LaPt<sub>2</sub>Zn<sub>2</sub> (P4/mmm), neutral lanthanum vacancy (V<sub>La</sub>), 30-atom supercell, elemental reference states by DFT-r2SCAN → formation energy E<sub>f</sub> 4.41 eV
Sr<sub>5</sub>Cu<sub>2</sub>O<sub>8</sub> (I4/mmm), neutral copper self-interstitial (Cu<sub>i</sub>), calculated in a cell of 45 atoms by DFT-r2SCAN → net spin magnetic moment per cell 1 μ_B, maximum spin magnetic moment on a single atom 0.479 μ_B
TaSi2 (P3212), neutral C interstitial, 27-atom cell by DFT-r2SCAN → density of states within about 0.4 eV of the Fermi energy 0.268 states/eV per atom
tin(IV) sulfide (SnS<sub>2</sub>) (R-3m), silicon-on-tin substitution (Si<sub>Sn</sub>) (site 1 of 2), site fraction 1/12 by DD-r2SCANH → calculated maximum bandgap in the neighbourhood of the Fermi energy 2.302 eV, calculated gap between the highest occupied and lowest unoccupied levels 2.302 eV; vs observed: SnS2 (P-3m1): band gap 2.2 eV (n-type)
RaB<sub>2</sub>PbO<sub>6</sub> (R-3), neutral interstitial hydrogen (H<sub>i</sub>), calculated in a cell of 40 atoms by B3LYP → calculated maximum bandgap in the neighbourhood of the Fermi energy 3.593 eV, calculated gap between the highest occupied and lowest unoccupied levels 3.593 eV, net spin magnetic moment per cell 1 μ_B, maximum spin magnetic moment on a single atom 0.715 μ_B
La<sub>5</sub>YNi<sub>4</sub>Au<sub>4</sub> (P-1) by DFT-r2SCAN → formation enthalpy -0.64 eV/atom
RbCrSe2 (P-3m1), (11-20) surface, 5.7 Å film by HSEsol (remark: doubtful: the run may have ended in a false, metastable or unconverged electronic or spin state) → electron affinity χ 3.42 eV
Hf<sub>3</sub>Si<sub>2</sub> (P4/mbm), indium-on-silicon substitution (In<sub>Si</sub>), site fraction 1/12 by DFT (LDA) (remark: doubtful: it includes the strain energy of another functional's geometry) → energy of substitution 2.13 eV
Pt2CuGa (P4/mmm) by DFT-r2SCAN → density of states within about 0.4 eV of the Fermi energy 0.226 states/eV per atom, arithmetic mean of the Voigt and Reuss shear moduli 77.82 GPa, VRH-averaged elastic modulus E 208.1 GPa, c<sub>11</sub> 307.4 GPa, c<sub>12</sub> 168.5 GPa, c<sub>13</sub> 174.3 GPa
Cu<sub>2</sub>MoCl<sub>6</sub> (R-3) by PBEsol+DMFT → largest screened d-shell local moment in the paramagnetic phase 2.114 μ_B, maximum instantaneous local moment of a d shell 2.561 μ_B
NbSeBr<sub>3</sub> (P2/c), neutral niobium self-interstitial (Nb<sub>i</sub>), calculated in a cell of 40 atoms by r2SCAN+D3(BJ)-ATM → net spin magnetic moment per cell 1 μ_B, maximum spin magnetic moment on a single atom 0.976 μ_B
CaZnSi (P63/mmc), (11-20) surface, 10.4 Å film by DFT-HSE06 → calculated lowest direct bandgap 0.808 eV
LaY<sub>3</sub>Au<sub>4</sub>Ge<sub>4</sub> (C2/m) by DFT-r2SCAN (remark: doubtful: the cell and its end members may not have kept one structure) → ΔE<sub>mix</sub> vs. P63/mmc LaAuGe and P63/mmc YAuGe 2.401 meV atom⁻¹
ScCuIn (P6<sub>3</sub>/mmc), niobium-on-scandium substitution (Nb<sub>Sc</sub>), site fraction 1/12 by DFT (LDA) (remark: doubtful: it includes the strain energy of another functional's geometry) → energy of substitution 1.19 eV
Hf<sub>9</sub>Zr<sub>13</sub>Ta<sub>2</sub>N<sub>24</sub> (P3), dopants on mutually distant sites by DFT-HSE06 → density of states within about 0.4 eV of the Fermi energy 0.222 states/eV per atom
TaNb<sub>3</sub>AsP<sub>3</sub> (Cm), neutral arsenic-on-phosphorus antisite (As<sub>P</sub>) (site 6 of 6), 32-atom supercell, elemental reference states by r2SCAN+SOC → formation energy E<sub>f</sub> 0.77 eV
Ti<sub>7</sub>WO<sub>16</sub> (P1) by DFT-r2SCAN → mean W–neighbor distance (7 nearest neighbors) 2.036 Å
Ta<sub>3</sub>Nb<sub>4</sub>CN<sub>6</sub> (I4mm), oxygen-on-nitrogen substitution (O<sub>N</sub>) (site 3 of 6), 8.33% O-doped by r2SCAN+SOC → density of states within about 0.4 eV of the Fermi energy 0.377 states/eV per atom
Sc<sub>3</sub>Pd<sub>2</sub>Ni(10-10) slab (P-3m1), 11.8 Å thick by DFT-r2SCAN → E<sub>surf</sub> 1.49 J/m²
HfCo<sub>2</sub>Ga<sub>5</sub>(100) slab (I4/mmm), 5.9 Å thick by PBEsol+DMFT → largest screened d-shell local moment in the paramagnetic phase 0.498 μ_B, maximum instantaneous local moment of a d shell 1.470 μ_B, quasiparticle mass enhancement factor m*/m<sub>b</sub> 1.543
TiFe<sub>2</sub>Al (P4/mmm), neutral titanium vacancy (V<sub>Ti</sub>), calculated in a cell of 32 atoms by DFT-r2SCAN (remark: doubtful) → density of states within about 0.4 eV of the Fermi energy 0.618 states/eV per atom, spin polarisation in the vicinity of the Fermi level -10.10 %, net spin magnetic moment per cell 19.96 μ_B, maximum spin magnetic moment on a single atom 2.515 μ_B
Ti<sub>6</sub>CoCu (I4/mmm) by DFT-r2SCAN → density of states within about 0.2 eV of the Fermi energy 0.928 states/eV per atom
Co2PtNi2Al5 (P4/mmm), (101) surface, 8.3 Å film by DFT-r2SCAN (remark: doubtful) → E<sub>surf</sub> 2.25 J/m²
Nb<sub>2</sub>MoSi (P4<sub>2</sub>/mmc) by DFT-r2SCAN → c<sub>33</sub> 424.6 GPa, c<sub>44</sub> 105.0 GPa, ν<sub>VRH</sub> 0.268, polycrystalline longitudinal elastic wave velocity v<sub>l</sub> 6.763 km s⁻¹, transverse acoustic velocity v<sub>T</sub> in polycrystalline form 3.808 km s⁻¹, Debye temperature from elastic constants 502.4 K